Computed values

Cs2W2O7 (#15)
functional: r2SCAN, of the electrons alone, at long wavelengths
index of refraction (n): 1.613
refractive index anisotropy (Δn): 0.020

Na3LuF6 (Ia-3)
functional: r2SCAN, of the electrons alone, at long wavelengths
index of refraction (n): 1.372
refractive index anisotropy (Δn): 0.000

LuSbO4 (#13)
functional: r2SCAN, of the electrons alone, at long wavelengths
index of refraction (n): 1.997
refractive index anisotropy (Δn): 0.063

RbVB2O6 (#33)
functional: r2SCAN, of the electrons alone, at long wavelengths
index of refraction (n): 1.820
refractive index anisotropy (Δn): 0.287